Simulation summary

orthorhombic SrZn₂O₃ (Immm)
functional: ensemble Monte Carlo (on r²SCAN's valleys corrected by HSE06)
electron mobility along the field by Monte Carlo: 140 cm²/(V s)
mean energy of electrons at 100 kV/cm: 0.052 eV
mean velocity of electrons over their first 50 nm at 100 kV/cm: 0.89 10⁷ cm/s
drift velocity of electrons at 100 kV/cm: 0.93 10⁷ cm/s